Computed values

According to HSE06, V_O near the interface of an amorphous Al2O3 layer on bixbyite In2O3(001) (2.4 Å into the bixbyite In2O3 from interface 1, at a site bonded to 4 In) (remark: one site in one model; one charge is only metastable; this method missed its lab check) has a transition level above valence band of bixbyite In2O3 (+2/+1) of 2.86 eV, a transition level below conduction band of bixbyite In2O3 (+2/+1) of -0.26 eV, a transition level above valence band of amorphous Al2O3 (+2/+1) of 3.01 eV, a transition level below conduction band of amorphous Al2O3 (+2/+1) of 2.43 eV, a transition level above valence band of bixbyite In2O3 (+2/0) of 2.77 eV and a transition level below conduction band of bixbyite In2O3 (+2/0) of -0.17 eV.